LAK on r2SCAN geometries gives an O atom (bonded to 2 In, 1 Ga and 1 Zn; 3.34 Å from the defect) at an O vacancy holding one H (charge +1; as H on metal; the missing O was bonded to 1 In, 1 Ga and 1 Zn; nearest metals Ga at 2.0 Å, In at 2.3 Å, Zn at 2.5 Å, Ga at 2.8 Å and Ga at 3.2 Å) in non-crystalline InGaZnO₄ (remark: such values missed their lab check; a learned potential made the glass) an oxygen-17 quadrupolar coupling C_Q of -2.08 MHz.